Relaxed structures from a DFT study of randomly placed interstitial F atoms in Ta (Im-3m); 3.0 per 100 lattice sites

They can include metastable forms, forms that only their symmetry keeps from distorting, and reference structures, such as a clean host or a free molecule. Many lattices were held, and may come from another functional. Learned potentials proposed many of the starting structures, and made any amorphous part.

A periodic cell (6 F and 200 Ta atoms), relaxed in PBEsol with the lattice free:
206
Lattice="-3.3094 -6.5666 -13.1592 3.2955 -13.1298 6.5813 -14.8562 -1.6508 4.9301" pbc="T T T"
Ta -3.327 -6.578 -13.144
Ta -4.967 -8.228 -11.506
Ta -6.602 -9.858 -9.867
Ta -3.311 -9.836 -9.874
Ta -6.615 -6.588 -9.88
Ta -3.309 -6.564 -9.864
Ta -8.248 -11.439 -8.259
Ta -4.906 -11.44 -8.254
Ta -4.921 -4.959 -8.271
Ta -1.719 -14.744 -8.235
Ta -1.658 -11.455 -8.224
Ta -14.862 -8.192 -8.221
Ta -11.513 -8.201 -8.216
Ta -8.231 -8.231 -8.217
Ta -4.957 -8.199 -8.219
Ta -1.668 -8.183 -8.21
Ta -6.555 -16.386 -6.563
Ta -3.334 -16.415 -6.567
Ta -0.414 -16.428 -6.58
Ta -10.317 -13.158 -6.574
F -8.259 -13.107 -6.633
Ta -6.194 -13.104 -6.578
Ta -3.276 -13.091 -6.579
Ta -13.238 -12.724 -6.57
Ta -16.547 -9.817 -6.58
Ta -13.24 -9.784 -6.585
Ta -9.889 -9.826 -6.581
Ta -6.582 -9.835 -6.571
Ta -3.288 -9.814 -6.576
Ta -9.873 -6.572 -6.565
Ta -6.595 -6.569 -6.581
Ta -3.292 -6.56 -6.574
Ta -13.145 -6.59 -6.534
Ta -4.965 -18.077 -4.94
Ta -1.699 -18.103 -4.914
Ta -8.214 -18.045 -4.944
Ta -14.927 -14.758 -4.884
Ta -8.259 -14.814 -4.887
Ta -4.926 -14.773 -4.908
Ta -1.673 -14.73 -4.91
Ta -1.639 -11.458 -4.935
Ta -14.93 -11.42 -4.914
Ta -11.569 -11.39 -4.889
Ta -8.236 -11.413 -4.889
Ta -4.891 -11.425 -4.9
Ta -14.872 -8.184 -4.915
Ta -11.538 -8.179 -4.934
Ta -8.24 -8.198 -4.931
Ta -4.947 -8.182 -4.927
Ta -1.653 -8.193 -4.943
Ta -8.284 -4.98 -4.919
Ta -4.902 -4.984 -4.933
Ta -1.669 -4.924 -4.936
Ta -11.544 -14.8 -4.836
Ta -9.838 -19.739 -3.324
Ta -6.582 -19.705 -3.289
Ta -13.207 -16.381 -3.322
Ta -9.833 -16.398 -3.311
Ta -6.603 -16.41 -3.301
Ta -3.322 -16.42 -3.324
Ta -0.002 -16.411 -3.306
Ta -13.235 -13.136 -3.32
Ta -9.89 -13.12 -3.303
Ta -6.585 -13.111 -3.297
Ta -3.289 -13.096 -3.286
Ta -0.001 -13.127 -3.299
Ta -13.23 -9.799 -3.302
Ta -9.883 -9.819 -3.303
Ta -6.597 -9.829 -3.278
Ta -3.297 -9.83 -3.288
Ta -0.025 -9.835 -3.328
Ta -16.505 -6.559 -3.306
Ta -9.897 -6.564 -3.283
Ta -6.593 -6.57 -3.266
Ta -3.299 -6.576 -3.289
Ta -13.201 -6.536 -3.282
Ta -3.304 -3.306 -3.279
Ta -6.592 -3.307 -2.866
Ta -4.989 -18.089 -1.688
Ta -14.883 -14.774 -1.674
Ta -11.535 -14.792 -1.674
Ta -8.224 -14.763 -1.658
Ta -4.98 -14.726 -1.69
Ta -1.629 -14.749 -1.695
Ta -14.87 -11.479 -1.679
Ta -11.568 -11.486 -1.721
Ta -8.231 -11.48 -1.675
Ta -1.642 -11.493 -1.653
Ta -14.865 -8.183 -1.654
Ta -11.554 -8.179 -1.672
Ta -14.863 -4.926 -1.653
F -13.203 -18.075 -1.598
Ta -11.136 -18.06 -1.634
Ta -8.199 -18.053 -1.63
Ta -4.947 -11.478 -1.638
Ta -8.243 -8.202 -1.636
Ta -4.963 -8.218 -1.64
Ta -1.663 -8.195 -1.648
Ta -8.278 -4.971 -1.573
Ta -4.915 -4.978 -1.579
Ta -11.548 -4.922 -1.637
Ta -1.668 -4.932 -1.645
Ta -1.644 -1.677 -1.642
Ta -3.312 -16.423 -0.415
Ta -13.251 -13.175 -0.077
Ta -9.873 -13.163 -0.072
Ta -13.25 -9.807 -0.08
Ta -9.877 -9.821 -0.067
Ta -13.198 -16.382 0.032
Ta -9.839 -16.384 0.038
Ta -6.582 -16.407 0.002
Ta -0.004 -16.423 -0.019
Ta -6.603 -13.119 0.014
Ta -3.305 -13.123 -0.012
Ta -0.016 -13.146 -0.009
Ta -6.606 -9.858 0.017
Ta -3.318 -9.859 -0.003
Ta -0.041 -9.858 0.001
Ta -13.21 -6.555 -0.016
Ta -9.908 -6.573 0.012
Ta -6.604 -6.592 0.033
Ta -3.313 -6.584 0.012
Ta -0.025 -6.558 -0.015
Ta -9.905 -3.288 0.028
Ta -3.294 -3.314 0.023
Ta -0.016 -3.287 -0.001
Ta -13.213 -19.745 0.063
Ta -6.592 -3.311 0.067
Ta -11.575 -11.497 1.177
Ta -11.535 -18.051 1.648
F -3.286 -16.432 1.648
Ta -11.575 -14.775 1.616
Ta -8.221 -14.786 1.642
Ta 1.624 -14.798 1.631
Ta -4.998 -14.737 1.642
Ta -1.598 -14.747 1.629
Ta -8.274 -11.493 1.629
Ta -4.958 -11.511 1.646
Ta -1.656 -11.511 1.622
Ta -14.889 -8.194 1.619
Ta -11.594 -8.201 1.623
Ta -1.665 -8.216 1.629
Ta -14.859 -4.946 1.639
Ta -11.564 -4.935 1.644
Ta -1.656 -4.927 1.638
Ta -8.21 -18.06 1.667
Ta 1.587 -11.554 1.691
Ta -8.257 -8.208 1.654
Ta -4.967 -8.221 1.653
Ta -4.948 -4.95 1.697
Ta -8.262 -4.948 1.676
Ta -8.236 -1.663 1.674
Ta -4.925 -1.655 1.659
Ta -9.924 -13.255 3.229
Ta -6.618 -13.197 3.24
F -11.742 -11.484 3.225
Ta -9.94 -9.801 3.237
Ta -6.622 -9.815 3.224
Ta -3.275 -9.828 3.239
Ta -13.212 -16.413 3.269
Ta -9.904 -16.419 3.286
Ta -6.59 -16.418 3.31
Ta -13.29 -13.196 3.276
Ta -3.26 -13.181 3.268
Ta 0 -13.166 3.278
Ta -0.036 -9.853 3.281
Ta -13.305 -9.828 3.251
Ta -13.257 -6.575 3.26
Ta -9.935 -6.561 3.278
Ta -6.618 -6.594 3.305
Ta -3.295 -6.572 3.293
Ta 0.01 -6.55 3.282
Ta -13.217 -3.287 3.292
Ta -9.913 -3.284 3.3
Ta -6.586 -3.287 3.293
Ta -11.588 -14.821 4.929
Ta -8.257 -14.814 4.932
Ta -8.656 -11.575 4.875
Ta 1.562 -11.554 4.93
Ta -4.556 -11.488 4.918
Ta -1.632 -11.506 4.926
Ta -8.291 -8.251 4.861
Ta -4.962 -8.26 4.881
Ta -11.704 -8.213 4.853
Ta -1.608 -8.215 4.892
Ta -11.623 -4.88 4.898
Ta -8.275 -4.85 4.893
Ta -4.962 -14.759 4.995
Ta -1.607 -14.78 4.992
F -6.61 -11.53 5.056
Ta -11.633 -11.569 5.29
F -10.211 -8.184 6.453
Ta -9.915 -16.445 6.569
Ta -6.593 -13.215 6.63
Ta -3.251 -13.164 6.623
Ta -0.004 -13.174 6.591
Ta -13.279 -9.856 6.625
Ta -6.625 -9.826 6.627
Ta -13.253 -6.537 6.565
Ta -9.935 -13.259 6.668
Ta -9.903 -10.191 6.737
Ta -11.579 -14.851 8.243
Ta -8.247 -14.83 8.238
Ta -11.612 -11.576 8.317
Ta -8.209 -11.581 8.29
Ta -9.901 -13.225 9.862

A periodic cell (6 F and 200 Ta atoms), relaxed in PBEsol with the lattice free:
206
Lattice="-0.0035 -6.5506 -13.2181 -13.1763 -6.5559 3.3036 -6.5914 13.1137 -6.6167" pbc="T T T"
Ta -8.244 4.921 -18.172
Ta -6.584 6.581 -16.556
Ta -19.765 0.012 -16.519
Ta -16.485 0.027 -16.518
Ta -13.208 0.026 -16.524
Ta -9.922 0.026 -16.481
Ta -3.31 0.026 -16.515
Ta -13.192 3.3 -16.53
Ta -9.905 3.299 -16.543
Ta -6.602 3.294 -16.528
Ta -6.591 0.008 -16.079
Ta -18.128 -1.628 -14.885
Ta -14.843 -1.593 -14.876
Ta -18.117 1.664 -14.879
Ta -14.826 1.654 -14.881
Ta -11.548 1.651 -14.881
Ta -11.556 4.927 -14.909
Ta -8.243 4.936 -14.942
Ta -11.6 -1.596 -14.843
Ta -8.274 -1.61 -14.754
Ta -4.851 -1.62 -14.759
Ta -8.282 1.664 -14.823
Ta -4.925 1.679 -14.82
Ta -9.927 3.262 -13.274
Ta -6.571 3.266 -13.257
Ta -9.928 6.594 -13.305
Ta -6.561 6.596 -13.292
Ta -6.563 -6.567 -13.198
Ta -3.273 -6.559 -13.206
Ta -9.847 -6.525 -13.21
Ta -9.91 -3.255 -13.199
Ta -6.563 -3.275 -13.175
Ta -3.268 -3.283 -13.187
Ta -16.486 -3.238 -13.23
Ta -13.2 -3.233 -13.226
Ta -16.475 0.014 -13.235
Ta -13.193 0.025 -13.216
Ta -9.907 0.021 -13.176
Ta -3.275 0.01 -13.193
Ta -16.461 3.277 -13.231
Ta -13.187 3.289 -13.233
Ta -6.589 9.832 -13.225
Ta -6.598 0.016 -13.137
Ta -8.252 4.93 -12.006
Ta -14.824 -8.21 -11.593
Ta -11.491 -8.218 -11.64
Ta -8.232 -8.194 -11.559
Ta -4.955 -8.18 -11.568
Ta -14.858 -4.866 -11.609
Ta -11.499 -4.866 -11.612
Ta -8.228 -4.924 -11.562
Ta -4.949 -4.924 -11.552
Ta -1.643 -4.896 -11.571
Ta -1.688 -1.69 -11.555
Ta -18.117 -1.618 -11.594
Ta -14.825 -1.628 -11.576
Ta -18.114 1.648 -11.593
Ta -14.824 1.648 -11.578
Ta -11.552 1.637 -11.566
Ta -14.819 4.913 -11.569
Ta -11.541 4.921 -11.597
Ta -4.95 4.92 -11.616
Ta -8.247 8.209 -11.618
Ta -4.92 -1.652 -11.531
Ta -11.543 -1.616 -11.545
Ta -8.248 -1.64 -11.545
Ta -4.926 1.639 -11.55
Ta -8.25 1.654 -11.549
Ta -13.164 -6.54 -10.327
Ta -3.336 3.274 -9.95
Ta -9.938 6.596 -9.95
Ta -6.547 6.624 -9.992
Ta -13.162 -9.832 -9.911
Ta -9.875 -9.832 -9.907
Ta -9.879 -6.557 -9.925
Ta -6.599 -6.562 -9.91
Ta -3.307 -6.539 -9.944
Ta -16.485 -3.254 -9.909
Ta -13.18 -3.266 -9.93
Ta -9.874 -3.265 -9.915
Ta -6.596 -3.28 -9.905
Ta -3.3 -3.288 -9.913
Ta -16.467 0.004 -9.943
Ta -13.191 -0.004 -9.926
Ta -9.893 0.018 -9.911
Ta -6.598 0.005 -9.926
Ta -3.292 -0.018 -9.895
Ta -9.941 3.23 -9.931
Ta -6.558 3.218 -9.939
Ta -16.464 3.276 -9.922
Ta -13.163 3.275 -9.935
F -8.267 4.919 -9.94
Ta -13.134 6.538 -9.927
Ta -6.592 9.838 -9.945
Ta -11.478 -8.242 -8.271
Ta -8.258 -8.195 -8.263
F -13.174 -6.569 -8.267
Ta -14.871 -4.865 -8.267
Ta -11.474 -4.871 -8.289
Ta -8.249 -4.919 -8.27
Ta -4.955 -4.915 -8.285
Ta -1.645 -4.901 -8.295
Ta -14.837 -1.65 -8.29
Ta -11.528 -1.654 -8.264
Ta -4.956 -1.651 -8.268
Ta -8.229 -1.644 -8.28
Ta -14.828 1.642 -8.299
Ta -11.544 1.648 -8.282
Ta -8.237 1.638 -8.253
Ta -4.958 1.613 -8.282
Ta -18.114 1.659 -8.305
Ta -18.105 4.922 -8.254
Ta -14.813 4.914 -8.285
Ta -11.53 4.927 -8.269
Ta -4.944 4.884 -8.336
Ta -11.52 8.198 -8.277
Ta -8.277 8.243 -8.318
Ta -1.675 -1.679 -8.205
Ta -8.291 4.883 -7.881
Ta -6.573 6.602 -6.989
Ta -16.506 0.004 -6.67
Ta -13.229 0.023 -6.676
Ta -9.856 0.012 -6.658
Ta -13.173 -9.829 -6.605
Ta -9.885 -6.571 -6.609
Ta -6.593 -6.562 -6.621
Ta -13.192 -3.314 -6.635
Ta -9.858 -3.303 -6.639
Ta -6.576 -3.292 -6.624
Ta -3.297 -3.286 -6.611
Ta -6.584 -0.02 -6.63
Ta -3.315 -0.031 -6.595
Ta -16.48 3.291 -6.639
Ta -13.202 3.303 -6.64
Ta -6.539 3.252 -6.568
Ta -3.31 3.257 -6.624
Ta -16.457 6.543 -6.593
Ta -13.177 6.562 -6.61
Ta -9.929 6.605 -6.57
Ta -6.609 9.85 -6.628
Ta -9.888 9.855 -6.608
Ta -9.943 3.245 -6.545
Ta -13.157 -6.592 -6.205
Ta -11.556 -1.628 -5.248
Ta -18.12 1.694 -5.051
Ta -11.614 1.66 -5.068
Ta -11.484 -4.956 -4.966
Ta -8.172 -4.968 -4.989
Ta -14.902 -4.944 -4.957
Ta -4.941 -4.927 -4.97
Ta -14.887 -1.651 -5.006
Ta -8.181 -1.652 -4.987
Ta -4.918 -1.654 -4.968
Ta -8.181 1.61 -5.036
Ta -4.882 1.61 -4.981
Ta -14.909 1.677 -5.014
Ta -18.127 4.927 -4.956
Ta -14.847 4.936 -4.957
Ta -11.597 4.945 -4.962
Ta -8.341 4.899 -4.964
Ta -4.868 4.927 -4.965
Ta -11.48 -8.235 -4.897
Ta -1.643 -1.658 -4.943
Ta -1.672 1.575 -4.919
F -6.567 6.615 -4.927
Ta -14.825 8.208 -4.948
Ta -11.523 8.213 -4.941
Ta -8.298 8.263 -4.943
Ta -4.932 8.278 -4.947
F -11.551 -0.352 -3.36
Ta -13.165 -6.552 -3.258
Ta -9.849 -6.554 -3.284
Ta -13.486 -3.363 -3.299
Ta -9.549 -3.375 -3.294
Ta -6.547 -3.286 -3.308
Ta -3.299 -3.296 -3.32
F -11.516 -2.617 -3.342
Ta -16.541 0.012 -3.343
Ta -6.519 -0.001 -3.305
Ta -3.274 -0.02 -3.296
Ta -13.593 0.054 -3.309
Ta -9.507 0.066 -3.3
Ta -10.278 3.235 -3.306
Ta -16.501 3.315 -3.318
Ta -13.247 3.287 -3.308
Ta -6.151 3.291 -3.277
Ta -3.233 3.277 -3.295
F -8.211 3.398 -3.192
Ta -14.887 -1.646 -1.656
Ta -1.638 -1.641 -1.651
Ta -11.502 -5.005 -1.568
Ta -8.164 -4.972 -1.622
Ta -8.161 -1.634 -1.627
Ta -4.906 -1.649 -1.643
Ta -8.16 1.63 -1.556
Ta -4.857 1.614 -1.601
Ta -1.606 1.628 -1.633
Ta -14.935 1.695 -1.639
Ta -11.578 1.69 -1.557
Ta -11.509 -1.64 -1.427
Ta -13.159 -6.581 0.007
Ta -13.178 -3.315 0
Ta -9.856 -3.311 0.008
Ta -6.559 -3.286 0.01
Ta -13.203 0.028 -0.029
Ta -11.527 -4.925 1.668

A periodic cell (6 F and 200 Ta atoms), relaxed in PBEsol with the lattice free:
206
Lattice="-0.0126 -6.5614 13.1982 -0.0069 -13.1202 -6.5979 16.4763 0.0133 -0.0092" pbc="T T T"
Ta 0.018 -13.114 -6.594
Ta 3.291 -13.109 -6.588
Ta 6.554 -13.107 -6.594
Ta 11.529 -11.481 -5.387
Ta 1.663 -11.486 -4.967
Ta 4.943 -11.478 -4.96
Ta 8.222 -11.478 -4.982
Ta 14.822 -11.501 -5
Ta 13.239 -9.815 -3.463
Ta 0.056 -9.891 -3.37
Ta 3.347 -9.85 -3.359
Ta -0.005 -13.162 -3.327
Ta 9.805 -13.185 -3.316
Ta 13.195 -13.15 -3.322
Ta 3.296 -13.134 -3.306
Ta 6.59 -13.128 -3.306
F 11.46 -11.568 -3.324
Ta 6.594 -9.838 -3.339
Ta 9.772 -9.82 -3.326
Ta 15.228 -8.071 -1.881
Ta 1.647 -14.771 -1.664
Ta 4.925 -14.766 -1.667
Ta 8.2 -14.781 -1.663
Ta 14.816 -14.73 -1.665
Ta 14.858 -11.584 -1.72
Ta 1.709 -11.526 -1.712
Ta 4.959 -11.496 -1.68
Ta 8.182 -11.503 -1.656
Ta 1.725 -8.175 -1.747
Ta 4.98 -8.191 -1.702
Ta 8.191 -8.174 -1.672
Ta 11.175 -8.215 -1.68
F 13.231 -6.471 -1.671
Ta 1.667 -4.878 -1.672
Ta 4.952 -4.907 -1.668
Ta 8.238 -4.891 -1.662
Ta 11.486 -4.841 -1.673
Ta 14.883 -4.844 -1.685
Ta 11.512 -14.751 -1.648
F 13.247 -8.783 -1.498
Ta 11.396 -11.562 -1.253
F 14.728 -10.003 -0.153
Ta 0.33 -9.873 -0.081
Ta 3.387 -9.863 -0.068
Ta 3.363 -6.494 -0.074
Ta 0.002 -16.38 -0.016
Ta 13.169 -16.373 -0.018
Ta 0.013 -13.13 -0.015
Ta 3.304 -13.132 -0.019
Ta 6.555 -13.132 -0.006
Ta 6.56 -9.832 -0.008
Ta 0.015 -6.507 -0.032
Ta 6.588 -6.533 -0.016
Ta 9.838 -6.514 0.008
Ta 0.019 -3.262 0.001
Ta 3.295 -3.262 -0.003
Ta 6.581 -3.268 0.004
Ta 9.876 -3.264 -0.01
Ta 13.18 -3.271 -0.003
Ta 9.786 -13.187 0.057
Ta 13.163 -13.139 0.059
Ta 9.727 -9.826 0.072
Ta 12.728 -9.883 0.317
Ta 13.135 -6.492 0.409
Ta 1.737 -8.133 1.261
Ta 8.203 -14.777 1.639
Ta 1.64 -14.731 1.635
Ta 4.918 -14.749 1.633
Ta 14.818 -14.734 1.64
Ta 1.698 -11.482 1.638
Ta 4.951 -11.48 1.647
Ta 4.953 -8.179 1.635
Ta 1.659 -4.91 1.636
Ta 4.953 -4.897 1.64
Ta 8.233 -4.901 1.644
Ta 8.22 -1.64 1.636
Ta 11.535 -1.631 1.613
Ta 14.829 -1.633 1.636
Ta 11.517 -14.795 1.653
Ta 8.153 -11.479 1.686
Ta 14.825 -11.507 1.694
Ta 8.17 -8.166 1.679
Ta 14.87 -8.107 1.74
Ta 11.496 -4.854 1.707
Ta 14.837 -4.855 1.695
Ta 1.645 -1.634 1.655
Ta 4.937 -1.627 1.659
Ta 11.381 -11.565 1.802
Ta 11.397 -8.133 1.777
Ta 0.025 -16.366 3.283
Ta 3.279 -16.355 3.279
Ta 6.538 -16.379 3.272
Ta 9.841 -16.403 3.26
Ta 13.188 -16.392 3.264
Ta 0 -13.092 3.288
Ta 3.295 -13.082 3.284
Ta 6.564 -13.111 3.291
Ta 9.832 -13.142 3.329
Ta 13.168 -13.14 3.328
Ta 3.355 -9.868 3.303
Ta 16.431 -9.87 3.272
Ta 6.551 -9.832 3.318
Ta 13.174 -9.813 3.313
F 1.691 -8.208 3.318
Ta 3.355 -6.5 3.293
Ta 6.564 -6.546 3.291
Ta 9.85 -6.527 3.331
Ta 16.434 -6.463 3.313
Ta -0.005 -3.286 3.301
Ta 3.294 -3.294 3.29
Ta 6.584 -3.277 3.286
Ta 9.879 -3.247 3.299
Ta 13.171 -3.222 3.317
Ta 9.804 -9.82 3.366
Ta 13.189 -6.512 3.361
Ta 4.899 -18.015 4.941
Ta 8.136 -18.003 4.946
Ta 11.514 -18.017 4.911
Ta 14.89 -17.995 4.934
Ta 8.211 -14.756 4.918
Ta 11.513 -14.77 4.908
Ta 14.827 -14.753 4.902
Ta 1.647 -14.729 4.918
Ta 4.93 -14.735 4.917
Ta 1.649 -11.465 4.946
Ta 11.51 -11.461 4.923
Ta 14.816 -11.461 4.9
Ta 1.65 -4.916 4.947
Ta 4.947 -4.912 4.925
Ta 8.226 -4.921 4.931
Ta 1.668 -18.008 4.954
Ta 4.938 -11.474 4.951
Ta 8.205 -11.469 4.963
Ta 4.935 -8.195 4.961
Ta 8.212 -8.189 4.954
Ta 11.51 -8.183 4.99
Ta 14.835 -8.173 4.961
Ta 11.517 -4.892 4.976
Ta 14.819 -4.872 4.959
Ta 1.653 -8.187 5.373
Ta 9.838 -16.37 6.524
Ta 13.191 -16.377 6.51
Ta -0.002 -13.12 6.54
Ta 13.161 -13.103 6.527
Ta 13.167 -9.818 6.546
Ta 0.013 -16.393 6.566
Ta 3.29 -16.378 6.573
Ta 6.566 -16.388 6.575
Ta 3.294 -13.118 6.572
Ta 6.582 -13.118 6.58
Ta 9.867 -13.118 6.566
Ta 6.564 -9.84 6.608
Ta 9.862 -9.835 6.585
Ta 16.453 -9.848 6.619
Ta 6.553 -6.558 6.577
Ta 9.851 -6.553 6.597
Ta -0.006 -6.51 6.645
Ta 3.326 -6.519 6.642
Ta 13.188 -6.536 6.589
Ta 3.285 -3.27 6.584
Ta 6.564 -3.284 6.566
Ta 9.872 -3.283 6.574
Ta 3.327 -9.862 6.654
Ta 1.679 -14.767 8.197
Ta 4.943 -14.762 8.206
Ta 11.493 -14.785 8.2
Ta 14.847 -14.77 8.182
Ta 8.207 -14.748 8.215
Ta 1.652 -11.483 8.238
Ta 8.219 -11.48 8.244
Ta 11.483 -11.415 8.165
Ta 14.843 -11.41 8.158
Ta 8.16 -8.228 8.214
Ta 11.517 -8.233 8.181
Ta 14.871 -8.205 8.214
Ta 4.908 -4.892 8.234
Ta 8.15 -4.89 8.189
Ta 11.525 -4.865 8.181
Ta 14.889 -4.864 8.209
Ta 4.94 -11.488 8.254
Ta 1.67 -8.193 8.301
Ta 4.924 -8.2 8.268
Ta 1.668 -4.879 8.252
Ta 13.161 -13.055 9.458
Ta 3.325 -13.114 9.85
Ta 0.076 -13.039 9.779
F 11.513 -6.532 9.841
Ta 6.567 -13.115 9.876
Ta 9.83 -13.098 9.852
Ta 0.023 -9.826 9.912
Ta 3.298 -9.845 9.924
Ta 6.555 -9.844 9.905
Ta 9.852 -9.824 9.888
Ta 13.173 -9.815 9.867
Ta 6.51 -6.55 9.888
Ta 9.443 -6.556 9.872
Ta 13.585 -6.56 9.877
Ta 0.05 -6.536 9.919
Ta 3.301 -6.532 9.916
Ta 11.513 -8.276 11.564
Ta 1.671 -8.183 11.557
Ta 4.912 -8.188 11.568
Ta 8.15 -8.222 11.567
Ta 14.881 -8.231 11.565
Ta 9.831 -6.587 13.125
Ta 13.205 -6.594 13.114
